DFT results

* zinc aluminum zirconium nitride ZnAl2ZrN4 (Pm, no. 6): PBEsol CBM effective mass 0.35 m0
* cubic RbPbI3 (Pm-3m), on the lattice of CsPbI3: MS2 CBM effective mass 0.16 m0
* indium gallium aluminum phosphide In3Ga2AlP6 (Cm, no. 8): r2SCAN CBM effective mass 0.22 m0
* yttrium scandium gallium nitride YScGaN3 (Imm2, no. 44): PBE CBM effective mass 0.37 m0
* LiCSe2 (P21/c): LAK CBM effective mass 0.75 m0
* ordered W0.5Mo0.5Se2 (P-3m1, no. 164): rev-vdW-DF2 CBM effective mass 0.58 m0
* ordered PbZr0.5Ti0.5O3 (P4mm, no. 99), -2% (001) biaxial strain: PBEsol (remark: doubtful) CBM effective mass 0.83 m0
* BLiS2 (R3m, no. 160), pressurized to 6 GPa: PW91 CBM effective mass 0.44 m0
* LiNbS3 (R3c): r2SCAN CBM effective mass 0.64 m0
* ordered In0.5Al0.5Sb (P-4m2, no. 115), uniaxial strain ∥ [100]: +1%: PBE (remark: doubtful: the gap is so narrow that the bands may be inverted) CBM effective mass 0.03 m0
* chalcopyrite AgAlTe2, under biaxial strain of +2.25% in the (001) plane, other dimensions fixed: PBE CBM effective mass 0.10 m0
* LaYAl2O6 (R32): vdW-DF-cx CBM effective mass 1.21 m0
* ordered GaP0.2As0.8 (R3m, no. 160), +1.5% (0001) biaxial strain: TPSS CBM effective mass 0.04 m0
* Mg7SeTe6 (R-3m, no. 166), +2.4% (0001) biaxial strain: PBE CBM effective mass 0.22 m0
* barium zinc iron hydride BaZnFeH6 (F-43m, no. 216): PBE CBM effective mass 1.30 m0
* GeHfO4 (P21/m, no. 11): PBE CBM effective mass 0.65 m0
* Ba4HfZr3O12 (Im-3m), +2% biaxial strain in the (001) plane, other dimensions held: LDA CBM effective mass 0.48 m0
* lead aluminum tantalum oxide Pb2AlTaO6 (P4/mmm, no. 123), -0.5% (001) biaxial strain: PBE (remark: doubtful) CBM effective mass 0.43 m0
* hexagonal perovskite Cl3CsMg, uniaxial strain ∥ [0001]: +1.5%: LDA CBM effective mass 0.34 m0
* ordered Ge0.25Sn0.75O (P4mm, no. 99): rVV10 CBM effective mass 0.29 m0
* yttrium scandium indium nitride Y2Sc4InN7 (R3m, no. 160), +3% (11-20) biaxial strain: PBE (remark: doubtful: the gap is so narrow that the bands may be inverted) CBM effective mass 0.30 m0
* moissanite-6H (CSi): AM05 (remark: doubtful: the k-points may have missed a band edge, or a crossing of bands) CBM effective mass 0.49 m0; vs expt.: electron mass 0.61 m_e (6H)
* cadmium tin iodide CdSnI4 (C2/m, no. 12): GLLB-SC CBM effective mass 0.80 m0
* matlockite-type ClFSr: PBEsol CBM effective mass 0.54 m0
* InSbSe2Te (R3m): LDA (remark: doubtful: the gap is so narrow that the bands may be inverted) CBM effective mass 0.19 m0
* CsTlCl3 (Fm-3m), -1% uniaxial strain along [110]: rSCAN (remark: doubtful) CBM effective mass 0.30 m0
* low cristobalite (O2Si), pressurized to 6 GPa: PBEsol CBM effective mass 0.47 m0; vs expt.: O2Si (amorphous): electron mass 0.5 m_e (film, tunnelling effective mass, thermally grown thin oxide, Fowler-Nordheim tunnelling)
* ordered Cd0.25Zn0.75S0.5Se0.5 (Cmm2, no. 35), +1.6% (100) biaxial strain: PBEsol+D3 CBM effective mass 0.12 m0
* K2CaH2Cl2 (P4/mmm): PBE+D3(BJ) CBM effective mass 0.83 m0
* BaHI (P4/nmm, no. 129): LDA (VWN) CBM effective mass 0.45 m0
* indium gallium aluminum phosphide InGaAlP3 (Cm, no. 8): LDA (remark: doubtful) CBM effective mass 0.35 m0
* cesium lutetium titanium oxide CsLuTi2O6 (Amm2, no. 38), pressurized to 6 GPa: mBJ CBM effective mass 1.73 m0